With PBE+U, we obtain for Ba3HgMnO6 [R-3c] a unit-cell parameter a of 10.16 Å and a c-axis length of 12.06 Å.

With GGA-PBEsol, we obtain for Y2SiWO8 [I-4, #82] a unit-cell parameter a of 5.029 Å, a c-axis length of 10.89 Å, a ρ of 6.246 g/cm³, a mean distance to the closest neighbouring atom of 1.830 Å, a d_min(Y–first shell) of 2.268 Å and a d_max from Y to its first coordination shell of 2.421 Å.